Computed values

We ran r2SCAN on tetragonal Zr2Ag3 in P4/nmm, no. 129 and found that its formation energy is -0.08 eV atom⁻¹.